compound, space group, system, theory, remark, result
clean Si0.5Ge0.5(100)-p(2×2) with buckled dimers, -, "Si atom (bonded to 3 C and Cl) of intact adsorbed SiMe3Cl, θ = 0.82 nm⁻²", HSE06 ΔSCF on r2SCAN+rVV10 geometries, "its lab check passed, but had no case like this; one random arrangement of the alloy; at best metastable, as a reacted form is lower", BE(Si 2p3/2) relative to E_vac of the surface prior to adsorption (single-line experimental calibration) 106.81 eV; Si 2p3/2 binding energy shift relative to the substrate peak 2.59 eV
transition state of the gas-phase protolysis Ir(EtCp)(CO)2 + N2H4 → Ir(NH2NH)(CO)2 + EtCpH, -, singlet path; EtCpH: 1-ethylcyclopentadiene, ωB97X-D3(BJ), -, breaking iridium–carbon bond distance 2.38 Å; Mayer bond order for the Ir-C bond being cleaved 0.62; breaking hydrogen–nitrogen bond distance 1.69 Å; Mayer bond order for the H-N bond being cleaved 0.15; length of the forming Ir–N bond 2.06 Å; Mayer bond order (MBO) of the Ir–N bond being formed 0.71
amorphous In-Ga-Zn-O (In:Ga:Zn = 1:4:1), -, "Ga atom (bonded to 4 O at 1.83 to 1.85 Å), sample 7, generated by quenching, no defect introduced", LAK on r2SCAN geometries, such values missed their lab check; a learned potential made the glass, C_Q (e²qQ/h) of ⁷¹Ga 16.1 MHz
α-gallium(III) nitride, -, "substitutional sodium impurity at the gallium site (Na_Ga), q = +1, S = 3/2, n_def = 1×10²⁰ cm⁻³, without phonon–carrier scattering, orientational average", r2SCAN + T-matrix and Boltzmann transport, this method missed its lab check on dopants that give free carriers; the defect's scattering is probably a little low; leaves out scattering by the defect's spin or reorientation; the change in the bonds probably reaches beyond the atoms calculated; sensitive to a small gap between the defect's levels, lattice thermal conductivity at 300 K with defect scattering from force-constant changes only 75.3 W/(m K)
clean wz-ZnO(10-10) surface, -, "surface Zn atom (bonded to 3 O, and to N of the adsorbate; 0.3 Å above the adsorbate-free surface's top heavy atom) beside the adsorbed product of the step SiH3* → SiH2* + H* (earlier: SiH3(NiPr2) dissociates at its bond to NiPr2), θ = 0.75 nm⁻²", HSE06 ΔSCF on r2SCAN+rVV10 geometries, "its lab check passed, but had no case like this; its calibration, in a metal, may not carry over; the product may have lower forms", BE(Zn 2p3/2) relative to E_vac of the surface prior to adsorption (single-line experimental calibration) 1027.00 eV
InP (F-43m) with Sc on 1.56% of the In sites (3.1×10²⁰ cm⁻³), -, "periodic array of neutral dopants, at the undoped r2SCAN+rVV10 lattice, no spin-orbit coupling", TASK on r2SCAN geometries, not checked against measurements, impurity potential seen by electrons 0.88 eV from E_C at a crystal momentum transfer of 0.93 Å⁻¹ (rms matrix element × V_cell) 110 eV Å³
an O vacancy with added 2 F near the interface of amorphous HfO2 on amorphous SiO2, -, 0.8 Å into the amorphous SiO2 from interface 1, HSE06, one site in one model; not checked against measurements, "total energy gain from adding 2 free F atoms, charge state 0 throughout 8.83 eV; E_bind(2 F) referenced to free atoms, positive for binding, at E_F = midgap of a-HfO2 8.83 eV; E_b relative to 2 free F atoms (positive if bound), E_F at the CBM of a-HfO2 8.83 eV"
"a single Na adatom on Si(111), with one H on each top Si atom", -, -, r2SCAN+rVV10, this method missed its lab check on barriers; may depend on the cell and k-mesh, hopping diffusion barrier E_hop along the lowest-barrier direction 0.169 eV
the gas-phase silylation Ir(acac)(cod) + SiHCl3 → Ir(SiCl3)(cod) + Hacac, -, "Hacac: acetylacetone (enol), acac: acetylacetonate, cod: 1,5-cyclooctadiene", ωB97X-D3(BJ), -, "H-O distance (new bond, second product) 1.01 Å; BO_Mayer(H–O) of the new bond in product 2 0.86"
w-aluminum nitride, -, "substitutional lithium impurity at the aluminum site (Li_Al), M_tot = 1 μ_B at q = -1, M_tot = 0 μ_B at q = -2", HSE06, such energies were too low in their lab check, "vertical emission energy for radiative electron capture at charge state -1 2.91 eV; vertical photoionization energy for electron emission from charge state -2 4.53 eV; vertical luminescence energy for valence-band hole capture, initial defect charge -2 1.07 eV; optical ionization energy (vertical) for hole detrapping from charge -1 2.69 eV"
bare MgO(100), -, "ordered monolayer of the amine C6H7N (R-NH2 → RNH2*, R = phenyl), 4.55 molecules per nm², 2 per cell", rev-vdW-DF2, this kind of calculation missed its lab check; such tilts were far too large; not every molecule is bonded to the surface, average tail tilt angle from the surface normal 43.5 deg
rutile titania, No. 136, "substitutional nickel impurity at the titanium site (Ni_Ti), charge state +1, total spin 1/2, approximate point group C1", PBEsol on HSE06 geometries, this charge is never the stable one; the ground state is unsure, integrated spin density summed over all Ni sites 0.05 electrons; integrated spin density summed over all O sites 1.04 electrons; integrated spin density summed over all Ti sites -0.09 electrons
"GaP(110) slab, otherwise clean", -, "reaction C2H5* + H* → C2H6(g) (recombinative desorption) at two top atoms that face each other across a trough (Ga-C2H5 and P-H), 1.25 nm² surface cell", rev-vdW-DF2//r2SCAN+rVV10, r2SCAN+rVV10 missed its lab check on barriers, "barrier height ΔE‡ 1.15 eV; activation barrier for the reverse reaction, starting from the adsorbed products 1.67 eV"
gaseous AuBr2, -, name: gold dibromide, G0W0@ωB97X-D3(BJ)//ωB97X-D3(BJ), not checked against measurements, "binding energy of the occupied level numbered 7 from the HOMO, degenerate sets counted once 11.7 eV; binding energy of the occupied level numbered 8 from the HOMO, degenerate sets counted once 11.9 eV; binding energy of the occupied level numbered 9 from the HOMO, degenerate sets counted once 12.4 eV; binding energy of the occupied level numbered 10 from the HOMO, degenerate sets counted once 12.6 eV; binding energy of the occupied level numbered 11 from the HOMO, degenerate sets counted once 12.7 eV; binding energy of the occupied level numbered 12 from the HOMO, degenerate sets counted once 13.7 eV"
"SiH3CH3 on CH3-covered, Si-terminated NiSi2(111) (CH3 coverage 5.2 nm⁻²)", -, 1.15 nm² surface supercell, rev-vdW-DF2, -, net atoms-in-molecules (AIM) charge of the adsorbate -0.02 e; Δφ on adsorption 0.01 eV; wavenumber of the stiffest harmonic adsorbate mode 3020 1/cm
α-quartz GeO2, P3121, Sn on Ge's site, DD-RSH-CAM, this charge state isn't settled, "d_min(Sn–O), q = +2 1.87 Å; Sn off-site displacement, q = +2 0.33 Å"
short-circuited Mo(110)/Pca2_1-Hf0.5Zr0.5O2(001)/Mo(110) heterostructure, -, "8 cation planes thick, ordered alloy, bcc Mo strained to fit the film, abrupt single-domain model, polarization counted from cubic fluorite, with Mo in place of all the outermost cations and 1 O added for each outermost cation at its top interface, polarized toward the top interface, planes counted from the interface that the polarization points away from", r2SCAN+rVV10, not checked against measurements, mean Bader charge per cation in cation plane 1 2.46 e; mean Bader charge per cation in cation plane 2 2.67 e; mean Bader charge per cation in cation plane 3 2.67 e; mean Bader charge per cation in cation plane 4 2.67 e; mean Bader charge per cation in cation plane 5 2.67 e; mean Bader charge per cation in cation plane 6 2.67 e
C2H4 on Al-terminated Ni2Al3(10-11), -, -, rev-vdW-DF2, -, adsorption-induced change in zero-point energy 0.02 eV; net atoms-in-molecules (AIM) charge of the adsorbate -1.34 e; Δφ on adsorption at 1.21 nm² per adsorbate 0.18 eV; wavenumber of the stiffest harmonic adsorbate mode 2954 1/cm
Ni(CH2CHCH2)2* on Ni/Si-terminated NiSi(111) precovered with 5.2 Cl*/nm², -, 1.16 nm² surface supercell, r2SCAN+rVV10//rev-vdW-DF2, "the same calculation in rev-vdW-DF2 missed its lab check on clean surfaces; the layer rearranges into a higher form than its reference, and a lower one may exist; the search may have missed a lower arrangement of the layer", "surface binding energy of the adsorbate, E_b (negative if bound) -1.95 eV"
amorphous oxide of In and Ga in the atomic ratio 1:5, -, "In atom (bonded to 6 O; 3.61 Å from the defect) at interstitial H (charge -1; as H on metal; nearest metals In at 1.7 Å, Ga at 2.3 Å, Ga at 2.7 Å, Ga at 2.9 Å and Ga at 3.0 Å)", LAK on r2SCAN geometries, "such values missed their lab check, which had only other elements; a learned potential made the glass; usually not the lowest form at this charge; includes a lasting rearrangement of the glass", ¹¹⁵In quadrupole coupling C_Q (eQV_zz/h) -153 MHz
atomic Cl adsorbed on Ir(111) precovered with 3.9 N per nm², -, 1.03 nm² cell, rev-vdW-DF2, this method missed its lab check on clean surfaces, "surface binding energy of the adsorbate, E_b (negative if bound) -2.87 eV; adsorption energy penalty vs. the clean surface (positive = weaker binding) 0.35 eV"
SiH2Cl2* → SiHCl2* + H* step on Si-terminated TaSi2(10-12) at a N(CH3)2 precoverage of 3.9 nm⁻², -, 1.53 nm² surface supercell, r2SCAN+rVV10//rev-vdW-DF2, "the same calculation in rev-vdW-DF2 missed its lab check on clean surfaces' barriers; the layer rearranges into a higher form than its reference, and a lower one may exist; getting through the layer probably has a higher barrier", transition-state energy relative to the gas-phase reactant -0.15 eV
amorphous oxide of Ga and Zn in the atomic ratio 1:2, -, "Ga atom (bonded to 5 O at 1.91 to 1.99 Å), sample 6, generated by quenching, no defect introduced", r2SCAN with semicore states, such values missed their lab check; a learned potential made the glass, C_Q (e²qQ/h) of ⁷¹Ga 11.6 MHz
polar orthorhombic (Pca21) HfO2 with Ba on 3.12% of the cation sites and Mo on 3.12% of the cation sites, -, "cell and ions relaxed to zero stress, single Hf30BaMoO64 SQS cell", HSE06, not checked against measurements, unit-cell parameter a 5.290 Å; unit-cell parameter b 5.058 Å; c-axis lattice constant 5.093 Å